LAK on r2SCAN geometries run on a-InGaZnO (In:Ga:Zn = 2:1:3), O atom (bonded to 1 In and 3 Zn; to 2 In and 2 Zn without the defect; 3.73 Å from the defect) at an O vacancy holding one H (charge -1; as H on metal; the missing O was bonded to 3 In and 1 Zn; nearest metals In at 2.0 Å, In at 2.1 Å, Zn at 2.4 Å, Zn at 3.2 Å and Zn at 3.2 Å) (remark: such values missed their lab check; a learned potential made the glass; it may ionize in a larger cell; metals trap two of the electrons, and in HSE06 such forms are almost never as stable as charge +1; includes a lasting rearrangement of the glass) finished: electric quadrupole coupling constant C_Q of the O-17 nucleus = -1.61 MHz
r2SCAN run on VN [P-6m2], Mg on V's site, rich limits set by the pure elements or spontaneous vacancies, ignoring other compounds (remark: not checked against measurements; a structure wasn't relaxed in its final electronic state) finished: Mg impurity formation energy in the V-rich limit, referenced to bulk Mg = 3.01 eV, Mg impurity formation energy in the N-rich limit, referenced to bulk Mg = 0.30 eV
HSE06-D3(BJ)//r2SCAN+rVV10 run on hydroxylated rutile SnO₂(110) at terminal and bridging OH coverages of 4.7 and 4.7 per nm², reaction O-GaCl2* + H2O → O-GaCl(OH)* + HCl (co-reactant's ligand exchange; following O-H* + GaCl3 → O-GaCl2* + HCl; the grafted Ga is bonded to one O and one OH of the surface), 1.29 nm² cell (remark: r2SCAN+rVV10 missed its lab check on barriers; sensitive to the slab's thickness) finished: activation energy from the adsorbed state = 1.05 eV, apparent activation energy (TS relative to the separated reactants) = 0.27 eV, reverse barrier from the adsorbed products = 0.07 eV, energetic span of the reaction path, desorption included (largest rise from any state to a later one) = 1.23 eV
r2SCAN+rVV10 run on clean (110) surface of GaAs, reaction GaCl3(g) → GaCl2* + Cl* (dissociative adsorption; GaCl2 goes to the Ga atom and Cl to the As atom) at two top atoms that face each other across a trough (bare Ga and bare As), 1.35 nm² cell (remark: this method missed its lab check on barriers; a higher saddle may lie on the way) finished: activation energy from the adsorbed state = 2.46 eV, apparent activation energy (TS relative to the separated reactants) = 0.19 eV, backward reaction barrier = 0.77 eV
HSE06 on r2SCAN geometries run on amorphous In-Zn oxide (In:Zn = 1:2), O atom (bonded to 2 In and 1 Zn at 1.98 to 2.08 Å), defect-free, quenched sample 6 (remark: such values missed their lab check; a learned potential made the glass) finished: electric quadrupole coupling constant C_Q of the O-17 nucleus = -4.32 MHz
LDA run on polar orthorhombic (Pca21) ZrO2 with Ga on 6.25% of the cation sites and compensating vacancies on 1.56% of the O sites, (111) film at +1% biaxial strain, one quasi-random Zr30Ga2O63 cell, uniform polarization reversal with the polar and spacer layers swapping roles (remark: the same calculation in r2SCAN+rVV10 missed its lab check; real films switch at far lower fields) finished: intrinsic coercive field from the maximum slope of the switching path, forward = 6.7 MV/cm, ideal coercive field from the steepest point of the switching energy profile, backward = 3.7 MV/cm
PBEsol + non-self-consistent spin-orbit coupling on rescaled r2SCAN geometries run on iridium monosilicide [Pnma], freestanding NW (wire axis ∥ [010], D = 1.33 nm), 32 atoms per repeat, as Ir16Si16, 300 K, current along the wire (remark: not checked against measurements) finished: ballistic conductance Gb = 10.8 G₀, area-specific ballistic conductance G_bal/A = 0.607 ×10¹⁵ S/m², bulk-normalized ballistic conductance per area = 0.893, conductivity relative to bulk at the same constant relaxation time = 0.502
HSE06 run on hafnium silicate [I4₁/amd], pair made of Al at the Si position and Ti at the Hf position, charge +1, spin 1, about C1 symmetry, nucleus: Ti with 8 O at 1.94 to 2.35 Å, part of the defect, 4.49 Å from the atom with the most spin finished: atomic spin population (Voronoi partitioning) = -0.035 electrons, spin-up minus spin-down s occupation in the atom's PAW sphere = -0.002 electrons, site-projected net spin of p character (PAW sphere) = -0.003 electrons, d-orbital spin population in the atom's PAW sphere = -0.034 electrons
r2SCAN molecular dynamics run on initially adsorbate-free Mo(110) slab with F added at an areal density of 3.6 nm⁻², recoil ejection of F from the surface, kick along the outward normal to the F atom, which has 3 F-Mo bonds to the surface and is outermost, 0.84 nm² cell at 0 K, one trajectory after a recoil of 5.69 eV (remark: the fragment may still share charge with the slab where its flight was stopped) finished: ΔE_pot(t = 7.26 fs) = 0.82 eV, ΔE_pot(t = 15.44 fs) = 2.13 eV, ΔE_pot(t = 23.42 fs) = 3.05 eV, ΔE_pot(t = 34.85 fs) = 3.87 eV, ΔE_pot(t = 48.52 fs) = 4.31 eV, ΔE_pot(t = 61.16 fs) = 4.49 eV
DD-r2SCAN run on C [Fd-3m], S on C's site next to interstitial H, in its lowest form at each charge finished: minimum principal component of the elastic dipole tensor for q = 0 (positive = expansive) = 16.9 eV, middle principal value of the elastic dipole tensor Pij at q = 0 (positive = expands the crystal) = 24.9 eV, elastic dipole tensor, max. principal value (q = 0, > 0 for expansion) = 50.4 eV
r2SCAN on HSE06 geometries run on w-aluminum nitride, pair made of Ti at the Al position and Zr at the Al position, charge -1, spin 1/2, about Cs symmetry (remark: the ground state is unsure) finished: sum of Al atomic spin populations = 0.19 electrons, sum of N atomic spin populations = 0.27 electrons, sum of Ti atomic spin populations = 0.20 electrons, sum of Zr atomic spin populations = 0.35 electrons
CCSD(T)//ωB97X-D3(BJ) run on Ti(CH₃)Cl₃ + OH → Ti(CH₂)Cl₃ + H₂O (abstraction, gas phase) (remark: the same calculation in ωB97M-V missed its lab check on activation energies; its basis overbinds saddles with such heavy atoms, so the barrier is probably too low) finished: ΔH‡(298 K) relative to separated reactants on the doublet surface = 8.8 kJ mol⁻¹